Computed values

formula	symmetry	case	method	result
InGaAs2	P3m1, No. 156	Zn_{Ga} defect, under -1.5% of biaxial strain in the (0001) plane, 1 in 9	DFT-PBE	calculated occupied-unoccupied gap 0.000 eV
BeZnO2	P3m1	Cu substituting for Be, 1 in 9	PBE0	calculated occupied-unoccupied gap 3.294 eV; net magnetic moment of the simulation cell (spin only) 1 Bohr magnetons; maximum spin magnetic moment on a single atom 0.738 Bohr magnetons
SrSi2	P4132	-	mBJ	calculated occupied-unoccupied gap 0.032 eV
CsRbO6Cl2	R3m, No. 160	neutral v_{Cl} defect (site 2 of 2), 30-atom cell	HSE06@PBE	calculated occupied-unoccupied gap 3.256 eV; net magnetic moment of the simulation cell (spin only) 1 Bohr magnetons; maximum spin magnetic moment on a single atom 0.266 Bohr magnetons